When a Ga atom (bonded to 4 O; 2.76 Å from the defect) at an O vacancy holding one H (charge +1; as H on metal; the missing O was bonded to 3 Ga; nearest metals Ga at 1.6 Å, Ga at 2.1 Å, Ga at 2.7 Å, Ga at 2.8 Å and In at 3.3 Å) in amorphous InGaZnO4 (cooled at 3 K/ps) is calculated with DFT (r2SCAN) (remark: such values missed their lab check; a learned potential made the glass; includes a lasting rearrangement of the glass), the ⁷¹Ga quadrupole coupling constant (C_Q) is 14.3 MHz and the asymmetry parameter η of the electric field gradient tensor is 0.79.